* amorphous In-Ga-Zn oxide (In:Ga:Zn = 1:3:2), In atom (bonded to 5 O; 3.85 Å from the defect) at interstitial H (charge +1; as a hydroxyl; nearest metals Ga at 2.5 Å, Ga at 2.6 Å, In at 2.9 Å, In at 3.3 Å and Zn at 3.5 Å): r2SCAN (remark: such values missed their lab check, which had only other elements; a learned potential made the glass; the sign means little, as η is near 1) quadrupole coupling C_Q of ¹¹⁵In 230 MHz, field-gradient asymmetry η 0.96